Computed values

Q: What does hybrid DFT (HSE06) give for an As vacancy with added F near the interface of Al2O3 on cation-terminated In0.5Ga0.5As(001) (4.9 Å into the In0.5Ga0.5As from interface 1, the upper cation-terminated (001) face of In0.5Ga0.5As against Al2O3) (remark: one site in one model; a metastable level; includes a wider rearrangement of the stack; this method missed its lab check)?
A: The transition level above valence band of In0.5Ga0.5As (+1/0) is 0.15 eV.

Task: estimate the r2SCAN+rVV10 result for the reaction Ta-O-H* + AlMe3 → Ta-O-AlMe2* + CH4 (next cycle's ligand exchange; following O-H* + TaCl5 → O-TaCl4* + HCl and then O-TaCl4* + H2O → O-TaCl3(OH)* + HCl and then O-TaCl3(OH)* + H2O → O-TaCl2(OH)2* + HCl and then O-TaCl2(OH)2* + H2O → O-TaCl(OH)3* + HCl and then O-TaCl(OH)3* + H2O → O-Ta(OH)4* + HCl; the grafted Ta is bonded to one O and one OH of the surface) on (101)-oriented alpha-cristobalite SiO<sub>2</sub> with a silanol number of 4.9 OH/nm2 (all single silanols) (1.63 nm² supercell).
Answer: zero-point correction to the activation barrier (from the adsorbed state) -0.09 eV, zero-point correction to the transition-state energy (relative to the separated reactants) -0.01 eV, zero-point correction to the adsorption energy before reaction 0.08 eV and zero-point correction to the reaction energy (from the separated reactants to the separated products) 0.10 eV